Within DFT (r2SCAN), CaAlO(BO3) in Ccc2 is found to have a calculated energy band gap of 5.46 eV.

Within DFT (r2SCAN), the (213) surface of CsAg7Bi8F32 in I4/mmm (remark: perhaps lowered by a distortion) is found to have a γ_surf of 0.37 J/m².